Calculated properties

Formula & Space group & Case & Functional & Remark & Bulk modulus K [GPa] & measured \\
\hline
CdIn$_4$La$_4$Li$_3$Mg$_4$ & P-43m & - & PET-OMat-S (machine-learned potential) & - & 42 & - \\
FeO$_6$RuSr & P-31m & - & MACE-MPA-0 (machine-learned potential) & not the ground state & 54 & - \\
Nd3Pt2In3 & P-62m & - & SevenNet-0 (machine-learned potential) & - & 70 & - \\
Pd$_6$Pt & C2/m & same cell size and shape as Rh$_6$Pt & GFN1-xTB (tight binding) & - & 222 & - \\
Be$_4$GeOs & F-43m & same cell size and shape as Be$_4$FeGe & optPBE-vdW & - & 243 & - \\
FeSc$_2$Ta & Imm2 & - & PET-OMat-S (machine-learned potential) & - & 97 & - \\
HfRhP & Pnma & - & DFT (PBEsol) & - & 227 & - \\
Co$_5$Ni$_2$Pt & I4/mmm & - & PET-OMat-S (machine-learned potential) & - & 150 & - \\
Ag$_2$KSe$_2$Tl & P-3m1 & - & r2SCAN meta-GGA & - & 35 & - \\
Ag$_6$AsAu$_2$ & Immm & same cell size and shape as Au$_2$Ag$_6$Sb & r2SCAN meta-GGA & - & 83 & - \\
CdPd$_2$Pt & P4/mmm & - & r2SCAN meta-GGA & - & 171 & - \\
FeB-type HfSi & - & - & DFT (PBEsol) & - & 160 & - \\
Au$_2$CaGa$_4$Y & Amm2 & - & PET-MAD-S 1.6 (machine-learned potential) & - & 84 & - \\
Ag & - & - & EAM (force field) & - & 104 & bulk modulus 103 GPa (isotropic) \\
IrKTe$_2$ & R-3m & - & MACE-MPA-0 (machine-learned potential) & - & 40 & - \\
Nb$_3$W$_2$ & I4/mmm & - & r2SCAN meta-GGA & - & 224 & - \\
H$_2$SiSr$_3$ & Cmcm & - & DFT (PBEsol) & - & 31 & - \\
Co$_7$Ge$_4$Pd & P-3m1 & - & MACE-MPA-0 (machine-learned potential) & - & 172 & - \\
FeNi$_3$Pt$_4$ & P4/mmm & - & r2SCAN meta-GGA & - & 230 & - \\
Cd3SnPb2As3Sb3 & Cm & - & r2SCAN meta-GGA & - & 42 & - \\
Cu$_2$GeHgSTe$_3$ & Cm & - & MACE-MPA-0 (machine-learned potential) & - & 43 & - \\
Cr$_9$W$_4$ & R-3m & - & DFT (PBEsol) & - & 294 & - \\
Al$_6$LaY$_2$Zn$_6$ & Fmmm & - & DFT (PBEsol) & - & 87 & - \\
K2ZnCl4 & C2/m & - & DFT (PBEsol) & - & 18 & - \\
Hf2Zr2O & P4/mmm & - & DFT-LDA & - & 155 & - \\
BaCrLi$_2$O$_4$ & I-42m & same cell size and shape as Li$_2$SrCrO$_4$ & SevenNet-l3i5 (machine-learned potential) & - & 109 & - \\
Ga3AlNP3 & Amm2 & - & GFN1-xTB (tight binding) & - & 71 & - \\
BaO$_4$Sn$_3$ & P-62c & - & MACE-MPA-0 (machine-learned potential) & - & 40 & - \\
Y2AuCd & Fm-3m & - & BLYP & - & 68 & - \\
Heusler LuNi$_2$Sn & - & - & DFT (PBEsol) & - & 135 & - \\
UAsS & I4/mmm & - & DFT (PBEsol) & - & 108 & UAsS (P4/nmm): bulk modulus 105 GPa \\
GeHf$_3$O$_8$ & I-42m & same cell size and shape as Hf$_3$SiO$_8$ & r2SCAN meta-GGA & - & 253 & - \\